DFT results

Within optB86b-vdW on r2SCAN geometries, Bi diffusing by the vacancy mechanism in columbium (space group Im-3m) (substitutional on the Nb site, paired with V_Nb) (remark: not checked against measurements) is found to have a migration barrier (in all three dimensions) of 0.90 eV, a top of the highest hop in which the guest moves (above the lowest guest-vacancy pair) of 0.47 eV and a solute-vacancy binding energy (positive if they attract) of 0.55 eV. the reaction Rh(CH2CHCH2)(CO)2* → Rh(CH2CCH2)(CO)2* + H* on Si-terminated MnP-type RhSi(011) (axes b < a < c) precovered with 3.8 CH2CHCH2 per nm² (periodic surface cell of 1.58 square nanometres) was studied in RPBE//rev-vdW-DF2 (remark: the layer has a lower arrangement that the search missed; the surface itself rearranges; the barrier may be too low, as DFT didn't follow the whole path; any barrier to entering the layer is left out), where its energy of the transition state relative to the gas-phase reactant equals 2.45 eV. Within r2SCAN, a Zn atom (bonded to 4 O; 1.91 Å from the defect) at an O vacancy (charge 0; the missing O was bonded to 4 Zn; nearest metals Zn at 1.5 Å, Zn at 1.6 Å, Zn at 1.9 Å, Zn at 2.2 Å and Zn at 3.1 Å) in a-Ga-Zn-O (cation ratio Ga:Zn = 1:2) (remark: such values missed their lab check; a learned potential made the glass) is found to have a quadrupole coupling C_Q of ⁶⁷Zn of 14.4 MHz and a field-gradient asymmetry η of 0.51. (0001)-oriented WZ GaN between two shorted SrNbO3(001) electrodes terminated by NbO2 planes (8 cation planes, cubic perovskite SrNbO3 electrodes strained to the film, single domain) was studied in PBEsol on r2SCAN+rVV10 geometries (remark: the same calculation in r2SCAN+rVV10 missed its lab check; an interface reacted; sensitive to the k-mesh; includes any change in the interface's bonding), where its change in the electron barrier on polarization switching (pointing away from the electrode minus toward it) equals -0.20 eV.